Computed values

With GGA-PBEsol, we obtain for InAlS2 (C2/c) a conduction-band effective mass of 0.19 m_e.
With r²SCAN, we obtain for MgCdF4 (I4_1md) a conduction-band effective mass of 0.52 m_e.
Calculations on BaSr3H4P4 (Imm2) with HSE yield a conduction-band effective mass of 0.59 m_e.
With TASK, we obtain for FrNa2AsO4 (I-42m) a conduction-band effective mass of 0.49 m_e.
With LDA, we obtain for IrTeCl (P3m1) a conduction-band effective mass of 0.91 m_e.
With GGA-PBEsol, we obtain for Sc2ZnGeN4 (I-4) a conduction-band effective mass of 1.23 m_e.
Calculations on RbFeF6 (R-3m) with r²SCAN (remark: doubtful) yield a conduction-band effective mass of 6.38 m_e.
Calculations on Cs2MgI4 (I4/mmm) with LAK yield a conduction-band effective mass of 0.46 m_e.
Calculations on Zn2Hg2SSe3 (P3m1) with HSE yield a conduction-band effective mass of 0.08 m_e.
With vdW-DF2, we obtain for MgSnF6 (P312) a conduction-band effective mass of 0.64 m_e.
With vdW-DF, we obtain for Y2LuF3Br6 (C2/m) a conduction-band effective mass of 0.85 m_e.
Calculations on CsLiMgS2 (I-4m2) with TM yield a conduction-band effective mass of 0.46 m_e.
With LDA, we obtain for MgCu2SiS3Se (Cm) a conduction-band effective mass of 0.19 m_e.
Calculations on MgCdSn2P4 (I-4) with SCAN yield a conduction-band effective mass of 0.11 m_e.
Calculations on Sc2InYN4 (P4mm) with WC yield a conduction-band effective mass of 0.24 m_e.
Calculations on In2Ga2AlP5 (I-4m2) with r²SCAN yield a conduction-band effective mass of 0.21 m_e.